Relaxed structures from a DFT study of these cases:
- an O vacancy with added H near the interface of SiO2 on the polar faces of GaN
- an O vacancy near the interface of SiO2 on the polar faces of GaN

They can include metastable forms and reference structures, such as a clean host or a free molecule. Learned potentials proposed many of the starting structures, and made any amorphous part.

A periodic cell (Ga79H7N75O72Si33, charge +1), relaxed in r2SCAN:
266
Lattice="11.4786 0 0 -0.4415 11.4701 0 0.483 -0.349 25.1699" pbc="T T T"
N 2.301 8.857 0.424
N 8.445 7.233 0.511
N 4.595 11.133 0.613
N 9.386 4.202 0.695
N 0.113 6.494 0.738
N 5.4 8.028 0.691
N 1.89 0.47 0.836
N 6.254 4.899 0.752
N 3.23 5.747 0.751
N 10.712 9.583 0.816
N 7.721 10.37 0.832
N 10.316 1.201 0.896
N 7.202 1.942 0.895
N 1.014 3.481 0.856
N 4.115 2.741 0.981
Ga 4.067 9.366 1.222
Ga 8.019 5.451 1.27
Ga 1.881 7.078 1.276
Ga 10.249 7.757 1.257
Ga 7.188 8.571 1.334
Ga 1.032 10.1 1.315
Ga 6.763 0.133 1.39
Ga 3.719 0.901 1.357
Ga 8.982 2.449 1.433
Ga 11.124 4.749 1.377
Ga 5.006 6.218 1.387
Ga 0.566 1.714 1.496
Ga 5.888 3.203 1.531
Ga 2.764 4.008 1.458
Ga 9.455 10.904 1.49
N 10.254 7.797 3.244
N 4.096 9.336 3.22
N 6.762 0.139 3.347
N 3.684 0.908 3.334
N 11.153 4.739 3.33
N 8.069 5.514 3.257
N 4.998 6.275 3.323
N 1.904 7.067 3.253
N 7.194 8.557 3.281
N 1.027 10.088 3.275
N 0.59 1.694 3.417
N 8.962 2.455 3.385
N 5.881 3.209 3.443
N 2.773 3.995 3.385
N 9.424 10.865 3.413
Ga 3.225 5.793 3.948
Ga 0.125 6.543 3.902
Ga 8.513 7.279 3.937
Ga 5.42 8.07 3.925
Ga 2.355 8.835 3.929
Ga 10.748 9.56 3.945
Ga 1.918 0.395 3.964
Ga 10.296 1.188 4.024
Ga 7.204 1.919 4.013
Ga 4.097 2.697 4.002
Ga 1.005 3.488 4.003
Ga 9.38 4.256 3.968
Ga 6.328 5.015 3.985
Ga 7.645 10.334 3.973
Ga 4.553 11.097 3.958
N 1.908 0.4 5.92
N 1.011 3.479 5.938
N 9.383 4.257 5.92
N 6.322 5.019 5.932
N 3.245 5.787 5.893
N 0.141 6.543 5.874
N 8.518 7.291 5.901
N 5.442 8.069 5.896
N 2.365 8.847 5.889
N 10.759 9.577 5.9
N 7.654 10.34 5.928
N 4.563 11.107 5.922
N 10.302 1.181 5.973
N 7.197 1.933 5.95
N 4.1 2.712 5.951
Ga 3.671 0.912 6.541
Ga 2.775 4.016 6.537
Ga 11.158 4.755 6.522
Ga 1.92 7.058 6.499
Ga 10.283 7.808 6.531
Ga 6.775 0.145 6.565
Ga 0.607 1.688 6.568
Ga 8.96 2.465 6.551
Ga 5.881 3.233 6.556
Ga 8.07 5.524 6.596
Ga 5.003 6.291 6.567
Ga 7.205 8.564 6.567
Ga 4.128 9.328 6.567
Ga 1.03 10.095 6.564
Ga 9.43 10.84 6.55
N 1.949 7.066 8.43
N 6.791 0.154 8.521
N 3.671 0.923 8.493
N 0.628 1.69 8.542
N 8.954 2.459 8.487
N 5.877 3.244 8.508
N 2.759 4.038 8.476
N 11.154 4.744 8.468
N 5.017 6.291 8.533
N 10.281 7.816 8.485
N 7.223 8.571 8.534
N 4.149 9.33 8.543
N 1.038 10.105 8.543
N 9.456 10.834 8.505
N 8.058 5.519 8.567
Ga 4.079 2.749 9.049
Ga 0.179 6.547 8.996
Ga 10.29 1.181 9.051
Ga 7.191 1.957 9.139
Ga 1.015 3.513 9.127
Ga 9.396 4.229 9.141
Ga 2.359 8.813 9.138
Ga 4.572 11.149 9.105
Ga 1.946 0.401 9.187
Ga 6.287 5.003 9.241
Ga 3.242 5.8 9.163
Ga 8.534 7.298 9.196
Ga 5.487 8.045 9.198
Ga 10.766 9.56 9.197
Ga 7.694 10.354 9.169
N 4.021 2.785 10.935
N 0.248 6.548 10.867
N 10.298 1.188 10.963
N 7.162 1.962 11.093
N 0.964 3.512 11.145
N 9.387 4.204 11.089
N 3.257 5.804 11.087
N 2.399 8.831 11.096
N 7.758 10.381 11.113
N 4.557 11.177 11.076
N 8.536 7.28 11.181
N 5.514 8.075 11.222
N 10.814 9.496 11.213
N 1.968 0.426 11.283
N 6.236 4.981 11.268
Ga 0.55 1.684 11.491
Ga 4.162 9.372 11.46
Ga 11.132 4.871 11.595
Ga 6.816 0.164 11.703
Ga 3.79 1.07 11.72
Ga 8.956 2.414 11.71
Ga 5.756 3.136 11.71
Ga 10.373 7.624 11.651
Ga 9.545 10.883 11.727
Ga 2.771 4.043 11.769
Ga 8.045 5.462 11.773
Ga 1.921 7.026 11.779
Ga 7.297 8.633 11.886
Ga 1.092 10.05 11.89
Ga 4.93 6.309 11.953
O 10.676 6.021 13.075
O 4.909 2.019 13.181
O 10.71 -0.017 13.346
H 2.76 3.963 13.294
H 1.72 6.957 13.29
O 6.095 11.18 13.409
O 8.883 1.918 13.456
O 8.203 5.321 13.568
O 7.466 8.931 13.69
O 1.399 9.738 13.66
O 4.698 6.523 13.772
Si 9.637 5.549 14.242
Si 9.695 0.817 14.311
Si 6.978 10.297 14.421
Si 4.97 2.39 14.781
O 6.052 3.621 14.849
O 10.127 4.185 14.942
Si 2.322 9.506 14.926
O 3.455 10.662 14.971
O 8.245 11.184 14.968
Si 3.867 6.683 15.143
O 2.992 8.064 15.114
O 3.506 2.853 15.293
O 2.813 5.438 15.327
O 9.677 6.771 15.313
O 10.571 1.594 15.457
O 5.446 1.155 15.709
O 0.97 3.422 15.654
O 5.955 10.09 15.681
Si 10.875 3.132 15.904
Si 2.483 3.958 15.894
O 7.392 5.811 16.039
Si 4.687 11.051 15.969
Si 6.777 4.286 16.144
O 1.4 9.759 16.297
Si 8.545 6.909 16.442
O 4.789 6.776 16.511
O 8.234 8.51 16.615
O 10.294 10.25 16.641
O 7.882 3.24 16.684
Si 0.288 10.377 17.175
O 5.611 4.42 17.269
O 10.332 3.269 17.45
Si 8.902 9.737 17.417
O 2.618 4.001 17.484
O 4.191 10.818 17.489
O 7.848 10.904 17.703
Si 5.258 5.913 17.82
O 9.103 6.485 17.897
Si 8.798 3.146 18.026
O 0.704 11.106 18.493
O 6.58 6.399 18.666
O 8.542 1.76 18.818
Si 2.759 4.784 18.864
O 4.03 5.795 18.855
O 9.589 9.356 18.851
Si 4.806 -0.218 19.04
Si 7.897 0.295 19.035
O 8.342 4.322 19.053
Si 8.105 5.929 19.054
O 1.444 5.669 19.192
O 6.316 0.311 19.25
O 3.84 1.057 19.304
O 2.988 3.628 19.94
O 3.978 9.954 19.954
Si 1.117 -0.014 20.149
O 2.055 8.082 20.056
Si 3.126 2.09 20.339
Si 9.447 10.097 20.314
O 8.103 10.984 20.304
O 1.592 1.493 20.422
Si 1.266 6.705 20.431
O 8.531 6.569 20.465
O 10.638 11.165 20.564
O 11.159 6.958 20.666
Si 2.779 9.31 20.847
O 1.65 10.473 20.933
Si 9.72 7.28 21.302
O 9.489 8.885 21.352
H 1.862 6.089 21.609
O 4.018 2.194 21.664
O 3.144 8.8 22.344
O 5.314 0.017 22.357
Si 4.858 1.477 22.826
O 9.61 6.746 22.837
O 5.639 8.956 23.41
O 4.909 4.444 23.54
O 11.051 4.614 23.517
O 1.077 7.662 23.544
O 6.089 2.229 23.566
O 9.797 2.237 23.606
O 8.361 4.414 23.63
O 2.312 4.995 23.649
O 1.123 1.16 23.699
O 6.942 6.566 23.661
O 7.778 -0.247 23.785
O 4.244 6.89 23.805
Si 2.295 8.681 23.755
O 8.281 8.651 23.789
O 1.75 10.218 23.811
Ga 5.595 10.697 23.802
O 9.905 10.651 23.797
O 3.7 1.1 23.962
Si 9.794 3.777 24.04
Ga 6.609 4.003 23.978
Ga 0.757 5.896 23.962
Si 8.49 7.067 23.954
Ga 10.859 0.892 24.098
Si 3.772 5.359 24.133
Si 5.699 7.557 24.095
Si 2.336 0.292 24.25
Si 8.44 10.177 24.232
H 7.65 1.563 25.038
H 1.518 3.1 25.001
H 11.137 9.345 24.969
H 4.659 2.422 25.136

A periodic cell (Ga79H7N75O72Si33, net moment 1 μB), relaxed in r2SCAN:
266
Lattice="11.4786 0 0 -0.4415 11.4701 0 0.483 -0.349 25.1699" pbc="T T T"
N 2.249 8.75 0.3
N 8.41 7.17 0.498
N 9.355 4.144 0.631
N 0.094 6.455 0.584
N 4.564 11.052 0.557
N 6.223 4.818 0.713
N 3.214 5.669 0.656
N 5.37 7.946 0.651
N 1.841 0.352 0.755
N 0.982 3.407 0.792
N 10.662 9.504 0.775
N 7.682 10.301 0.807
N 10.285 1.14 0.861
N 7.169 1.874 0.871
N 4.067 2.65 0.917
Ga 1.868 6.988 1.221
Ga 10.204 7.687 1.225
Ga 4.049 9.292 1.187
Ga 3.669 0.809 1.302
Ga 11.093 4.683 1.318
Ga 7.982 5.38 1.252
Ga 7.151 8.508 1.329
Ga 0.985 10.001 1.268
Ga 6.723 0.066 1.371
Ga 8.95 2.386 1.407
Ga 2.737 3.93 1.401
Ga 4.979 6.141 1.358
Ga 0.544 1.628 1.452
Ga 5.839 3.121 1.504
Ga 9.415 10.842 1.47
N 8.024 5.448 3.226
N 1.864 6.991 3.186
N 10.219 7.72 3.195
N 4.052 9.267 3.174
N 0.987 10.011 3.225
N 6.715 0.077 3.32
N 3.637 0.839 3.28
N 2.735 3.93 3.325
N 11.117 4.684 3.26
N 4.954 6.206 3.285
N 7.15 8.493 3.262
N 0.555 1.627 3.369
N 8.921 2.398 3.351
N 5.83 3.144 3.409
N 9.38 10.8 3.383
Ga 1.878 0.323 3.939
Ga 9.345 4.197 3.944
Ga 3.184 5.718 3.931
Ga 0.088 6.477 3.886
Ga 8.472 7.213 3.921
Ga 5.374 8 3.914
Ga 2.312 8.762 3.9
Ga 10.705 9.491 3.919
Ga 4.503 11.035 3.938
Ga 10.256 1.127 3.999
Ga 7.158 1.86 3.996
Ga 4.047 2.627 3.983
Ga 0.97 3.427 3.965
Ga 6.281 4.947 3.974
Ga 7.598 10.274 3.965
N 0.096 6.482 5.848
N 1.86 0.338 5.888
N 10.247 1.126 5.938
N 7.138 1.883 5.927
N 4.043 2.651 5.929
N 0.966 3.426 5.894
N 9.34 4.208 5.889
N 6.271 4.962 5.915
N 3.198 5.717 5.872
N 8.473 7.237 5.877
N 5.391 8.005 5.877
N 2.318 8.779 5.854
N 10.709 9.514 5.865
N 7.599 10.286 5.911
N 4.509 11.051 5.897
Ga 3.617 0.855 6.549
Ga 0.555 1.636 6.542
Ga 8.903 2.417 6.532
Ga 11.117 4.692 6.521
Ga 1.879 6.993 6.494
Ga 10.236 7.751 6.528
Ga 0.98 10.031 6.545
Ga 9.382 10.782 6.532
Ga 6.719 0.097 6.562
Ga 5.819 3.179 6.562
Ga 2.719 3.95 6.556
Ga 8.02 5.472 6.589
Ga 4.95 6.23 6.579
Ga 7.154 8.507 6.565
Ga 4.079 9.27 6.556
N 1.906 7.003 8.419
N 6.73 0.119 8.517
N 3.609 0.87 8.503
N 0.557 1.643 8.49
N 8.881 2.432 8.458
N 5.802 3.205 8.51
N 2.693 3.97 8.501
N 11.111 4.685 8.461
N 4.957 6.24 8.545
N 10.229 7.765 8.483
N 7.164 8.525 8.527
N 4.098 9.279 8.523
N 0.98 10.043 8.513
N 9.402 10.78 8.48
N 7.996 5.484 8.55
Ga 10.225 1.145 9.012
Ga 0.133 6.491 8.994
Ga 7.123 1.934 9.148
Ga 4.02 2.695 9.101
Ga 9.339 4.202 9.129
Ga 2.309 8.76 9.127
Ga 4.515 11.087 9.117
Ga 1.847 0.356 9.175
Ga 0.945 3.425 9.185
Ga 3.186 5.734 9.199
Ga 8.476 7.256 9.21
Ga 5.428 8.001 9.22
Ga 10.716 9.514 9.199
Ga 7.638 10.314 9.156
Ga 6.236 4.957 9.273
N 10.183 1.169 10.889
N 0.205 6.502 10.858
N 3.958 2.716 11.008
N 7.085 1.967 11.098
N 9.325 4.212 11.066
N 3.205 5.729 11.132
N 2.343 8.771 11.068
N 7.704 10.36 11.101
N 4.505 11.118 11.113
N 1.844 0.368 11.193
N 0.874 3.405 11.202
N 8.483 7.263 11.197
N 5.464 8.037 11.245
N 6.198 4.943 11.291
N 10.762 9.475 11.268
Ga 3.631 0.963 11.62
Ga 11.083 4.821 11.598
Ga 4.087 9.309 11.553
Ga 6.765 0.159 11.673
Ga 0.391 1.563 11.716
Ga 8.888 2.421 11.66
Ga 10.331 7.578 11.674
Ga 9.506 10.9 11.672
Ga 5.681 3.119 11.843
Ga 7.998 5.443 11.819
Ga 1.87 6.982 11.788
Ga 2.679 3.966 11.854
Ga 7.249 8.626 11.904
Ga 1.082 10.019 11.887
Ga 4.897 6.259 11.985
O 10.667 6.026 13.058
O 11.053 0.454 13.191
H 1.68 7.002 13.305
O 6.729 0.029 13.445
O 9.066 2.175 13.448
O 4.882 2.419 13.417
H 2.594 3.958 13.389
O 8.223 5.372 13.62
O 1.63 9.94 13.616
O 7.427 9.078 13.68
O 4.814 6.419 13.818
Si 9.927 1.084 14.253
Si 9.656 5.644 14.28
Si 7.157 10.523 14.379
O 8.6 11.26 14.705
O 3.311 8.263 14.882
Si 2.534 9.675 14.911
O 3.68 10.838 14.945
Si 4.991 2.735 15.009
O 6.121 3.913 15.061
O 10.203 4.379 15.103
Si 4.006 6.827 15.156
O 9.742 6.949 15.25
O 10.673 1.826 15.492
O 2.831 5.728 15.46
O 6.239 10.457 15.724
O 5.481 1.423 15.831
O 3.631 3.256 15.774
O 1.064 3.669 15.938
Si 5.305 -0.184 15.964
Si 10.967 3.328 16.05
O 7.525 6.047 16.149
Si 2.507 4.346 16.238
H 1.409 0.707 16.325
Si 6.884 4.54 16.32
O 1.662 9.746 16.28
Si 8.724 7.135 16.477
O 4.902 6.979 16.555
O 8.517 8.741 16.663
O 10.656 10.422 16.701
O 7.964 3.454 16.831
Si 0.722 10.877 16.951
Si 9.315 9.927 17.448
O 5.759 4.704 17.49
O 4.39 10.912 17.47
O 10.412 3.413 17.59
O 8.305 11.16 17.724
O 2.39 4.774 17.815
Si 5.415 6.234 17.919
O 9.302 6.652 17.917
Si 8.882 3.34 18.164
O 1.082 11.016 18.541
O 6.772 6.739 18.708
O 9.826 9.437 18.924
Si 5.088 -0.168 19.007
O 8.616 1.975 18.982
O 4.238 6.2 19.034
Si 8.201 0.414 19.072
Si 8.27 6.174 19.077
O 6.624 0.232 19.23
O 8.447 4.56 19.157
Si 3.046 5.125 19.248
O 4.214 1.147 19.341
O 3.575 3.714 19.784
O 4.215 10.006 19.92
Si 1.419 0.14 20.041
O 1.823 1.714 20.142
Si 3.387 2.196 20.242
Si 9.764 10.223 20.344
O 2.091 5.776 20.426
O 2.125 8.379 20.398
O 8.436 11.144 20.358
O 8.701 6.805 20.495
O 11.423 -0.205 20.592
O 11.342 6.96 20.9
Si 3.036 9.629 20.943
O 2.039 10.891 21.047
Si 1.449 7.101 21.078
Si 9.872 7.418 21.398
O 9.801 9.03 21.439
O 3.994 2.222 21.731
O 5.429 0.013 22.254
O 3.426 9.104 22.447
Si 4.834 1.392 22.8
O 1.527 7.375 22.848
O 9.71 6.772 22.902
O 4.97 4.486 23.415
O 11.039 4.462 23.407
O 5.756 8.906 23.394
O 2.354 4.907 23.513
O 1.101 1.051 23.633
O 9.743 2.143 23.567
O 5.985 2.167 23.647
O 8.34 4.338 23.551
O 6.967 6.516 23.627
O 4.228 6.884 23.723
Si 2.441 8.626 23.652
O 8.298 8.611 23.744
Ga 5.599 10.651 23.743
O 7.779 -0.273 23.772
O 1.538 9.999 23.763
O 9.896 10.586 23.806
O 3.684 0.808 23.865
Ga 0.766 5.684 23.88
Si 8.501 7.037 23.949
Si 9.754 3.684 23.982
Ga 6.6 3.934 23.952
Si 3.795 5.318 24.044
Ga 10.837 0.828 24.064
Si 5.72 7.5 24.056
Si 2.264 0.106 24.161
Si 8.419 10.13 24.216
H 1.492 2.988 24.94
H 11.068 9.315 24.935
H 7.617 1.487 25.016
H 4.671 2.333 25.075

A periodic cell (Ga79H7N75O72Si33, net moment 1 μB), relaxed in r2SCAN:
266
Lattice="11.4786 0 0 -0.4415 11.4701 0 0.483 -0.349 25.1699" pbc="T T T"
N 2.298 8.848 0.42
N 8.453 7.212 0.503
N 4.586 11.125 0.599
N 9.378 4.192 0.686
N 6.247 4.887 0.734
N 3.218 5.736 0.707
N 0.115 6.487 0.714
N 5.404 8.019 0.677
N 1.881 0.467 0.828
N 1.005 3.473 0.839
N 10.705 9.572 0.809
N 7.713 10.364 0.827
N 10.308 1.195 0.893
N 7.194 1.932 0.886
N 4.107 2.728 0.962
Ga 4.067 9.355 1.222
Ga 8.011 5.439 1.272
Ga 1.879 7.065 1.272
Ga 10.25 7.745 1.259
Ga 7.19 8.558 1.33
Ga 1.025 10.095 1.314
Ga 6.753 0.124 1.392
Ga 3.709 0.891 1.36
Ga 8.972 2.44 1.437
Ga 2.758 3.999 1.44
Ga 11.118 4.743 1.368
Ga 4.994 6.207 1.371
Ga 0.558 1.708 1.499
Ga 5.877 3.193 1.525
Ga 9.448 10.895 1.492
N 1.894 7.049 3.242
N 10.247 7.779 3.237
N 4.086 9.321 3.208
N 6.748 0.125 3.339
N 3.672 0.893 3.325
N 11.142 4.726 3.316
N 8.055 5.499 3.25
N 4.982 6.258 3.303
N 7.186 8.541 3.271
N 1.017 10.074 3.267
N 0.578 1.68 3.412
N 8.948 2.441 3.381
N 5.865 3.195 3.432
N 2.761 3.98 3.365
N 9.413 10.849 3.407
Ga 0.116 6.526 3.91
Ga 8.502 7.265 3.941
Ga 5.409 8.052 3.924
Ga 2.344 8.819 3.93
Ga 10.738 9.544 3.949
Ga 1.907 0.378 3.971
Ga 10.284 1.173 4.029
Ga 7.187 1.904 4.015
Ga 4.08 2.682 4.007
Ga 0.995 3.476 4.003
Ga 9.371 4.243 3.97
Ga 6.311 5 3.986
Ga 3.213 5.774 3.953
Ga 7.632 10.319 3.977
Ga 4.539 11.082 3.963
N 1.893 0.378 5.915
N 7.173 1.914 5.943
N 4.076 2.689 5.949
N 0.995 3.459 5.928
N 9.369 4.242 5.913
N 6.303 5.002 5.925
N 3.228 5.762 5.89
N 0.126 6.521 5.874
N 8.503 7.275 5.896
N 5.425 8.048 5.882
N 2.348 8.826 5.879
N 10.746 9.555 5.895
N 7.634 10.321 5.921
N 4.544 11.088 5.913
N 10.284 1.161 5.967
Ga 8.938 2.449 6.547
Ga 11.146 4.731 6.538
Ga 1.908 7.04 6.513
Ga 10.268 7.789 6.542
Ga 6.751 0.124 6.576
Ga 3.653 0.886 6.564
Ga 0.593 1.667 6.574
Ga 5.857 3.215 6.562
Ga 2.751 3.993 6.559
Ga 8.052 5.508 6.598
Ga 4.983 6.275 6.581
Ga 7.182 8.544 6.578
Ga 4.111 9.307 6.575
Ga 1.018 10.074 6.581
Ga 9.413 10.816 6.553
N 1.934 7.044 8.433
N 6.764 0.128 8.52
N 3.647 0.887 8.507
N 0.606 1.661 8.528
N 8.924 2.447 8.471
N 5.846 3.222 8.504
N 2.723 4.002 8.494
N 11.141 4.711 8.477
N 4.99 6.272 8.533
N 10.263 7.791 8.491
N 7.193 8.55 8.532
N 4.128 9.303 8.519
N 1.023 10.079 8.546
N 9.438 10.805 8.497
N 8.036 5.501 8.558
Ga 10.267 1.164 9.028
Ga 0.168 6.52 9.005
Ga 7.162 1.934 9.136
Ga 4.051 2.714 9.065
Ga 9.373 4.214 9.141
Ga 1.912 0.378 9.223
Ga 0.982 3.457 9.182
Ga 6.261 4.984 9.242
Ga 3.219 5.769 9.177
Ga 8.505 7.282 9.202
Ga 5.442 8.04 9.246
Ga 2.364 8.795 9.181
Ga 10.757 9.537 9.209
Ga 7.672 10.331 9.169
Ga 4.544 11.092 9.157
N 10.238 1.174 10.911
N 3.986 2.749 10.949
N 0.228 6.511 10.871
N 7.137 1.95 11.081
N 9.361 4.197 11.082
N 3.233 5.755 11.099
N 2.383 8.792 11.095
N 7.74 10.359 11.114
N 4.545 11.135 11.093
N 0.91 3.427 11.203
N 8.52 7.261 11.182
N 5.495 8.038 11.21
N 10.794 9.483 11.243
N 1.927 0.388 11.29
N 6.222 4.944 11.254
Ga 11.114 4.836 11.604
Ga 10.357 7.6 11.648
Ga 6.778 0.143 11.68
Ga 3.763 1.012 11.695
Ga 0.452 1.572 11.669
Ga 8.921 2.404 11.681
Ga 5.724 3.109 11.715
Ga 9.533 10.889 11.689
Ga 2.729 3.997 11.791
Ga 8.018 5.445 11.769
Ga 1.912 7.013 11.776
Ga 4.927 6.288 11.931
Ga 7.25 8.607 11.873
Ga 4.128 9.335 11.878
Ga 1.116 10 11.917
O 10.659 6.016 13.077
O 10.911 0.263 13.219
O 4.898 2.061 13.209
H 2.714 3.933 13.32
H 1.702 6.901 13.287
O 6.703 -0.078 13.451
O 8.956 2.01 13.459
O 8.183 5.327 13.572
O 7.43 8.975 13.671
O 1.377 9.735 13.719
O 4.799 6.359 13.779
Si 9.613 5.578 14.24
Si 9.807 0.914 14.271
Si 7.069 10.381 14.392
Si 4.974 2.421 14.799
O 8.471 11.141 14.847
O 6.072 3.635 14.896
Si 2.385 9.468 14.919
O 10.115 4.256 15.008
O 3.159 8.063 14.98
O 3.467 10.674 15.029
Si 3.95 6.659 15.106
O 3.526 2.902 15.348
O 2.829 5.485 15.349
O 9.637 6.834 15.284
O 10.592 1.665 15.486
O 5.436 1.198 15.747
O 0.982 3.499 15.669
O 6.062 10.216 15.68
Si 10.895 3.197 15.93
Si 2.497 4.01 15.91
Si 4.726 11.083 15.97
O 7.397 5.815 16.072
Si 6.793 4.288 16.183
Si 8.533 6.934 16.44
O 1.541 9.482 16.355
O 4.824 6.771 16.52
O 7.913 3.263 16.731
O 8.177 8.512 16.68
O 10.458 9.899 16.804
O 5.643 4.426 17.331
Si 0.446 9.769 17.426
O 10.379 3.345 17.486
O 2.605 4.088 17.512
Si 8.968 9.671 17.482
O 4.257 10.819 17.503
O 8.046 10.971 17.701
Si 5.29 5.932 17.838
O 9.145 6.498 17.883
Si 8.85 3.2 18.056
H 0.47 8.212 18.351
O 0.858 10.785 18.582
O 6.611 6.434 18.688
O 8.623 1.819 18.855
Si 2.759 4.873 18.883
O 4.058 5.84 18.889
Si 4.872 -0.118 19.012
Si 7.988 0.348 19.012
O 9.468 9.262 18.985
O 8.383 4.37 19.091
O 1.456 5.853 19.132
Si 8.143 5.973 19.054
O 6.401 0.369 19.178
O 3.943 1.198 19.237
Si 0.992 7.293 19.637
O 2.876 3.708 19.974
O 4.026 10.109 20.005
Si 1.169 -0.081 20.124
O 2.222 8.181 20.099
O 1.624 1.454 20.272
Si 3.119 2.142 20.279
O 8.119 11.066 20.337
O 8.589 6.641 20.449
Si 9.427 10.136 20.368
O 10.674 11.154 20.53
O 11.201 7.179 20.606
Si 2.878 9.441 20.932
O 1.685 10.524 21.075
Si 9.732 7.381 21.31
O 9.473 8.968 21.462
O 3.978 2.2 21.634
O 5.305 0.024 22.347
O 3.226 8.868 22.4
Si 4.827 1.485 22.799
O 9.656 6.764 22.814
O 5.701 8.962 23.396
O 6.06 2.238 23.538
O 4.921 4.469 23.493
O 11.055 4.608 23.515
O 2.329 5.041 23.539
O 1.129 7.64 23.476
O 9.79 2.238 23.591
O 8.366 4.422 23.613
O 6.966 6.567 23.639
O 1.108 1.153 23.686
O 7.78 -0.253 23.77
O 4.266 6.908 23.788
O 8.312 8.636 23.807
Si 2.309 8.68 23.768
O 1.715 10.2 23.832
Ga 5.591 10.702 23.794
O 9.9 10.653 23.796
O 3.675 1.093 23.933
Ga 0.768 5.892 23.944
Si 8.518 7.051 23.946
Si 9.793 3.774 24.036
Ga 6.607 4.005 23.965
Ga 10.847 0.892 24.101
Si 3.776 5.376 24.087
Si 5.726 7.561 24.083
Si 2.316 0.283 24.244
Si 8.437 10.17 24.232
H 7.647 1.551 25.03
H 1.501 3.075 24.985
H 11.128 9.339 24.963
H 4.657 2.402 25.117
